Computed values

compound  symmetry  case  theory  enthalpy with the Fm3̄m phase taken as zero [meV atom⁻¹]
ScPb₂TaO₆  #87  under an applied pressure of 6 GPa  r²SCAN  -20.07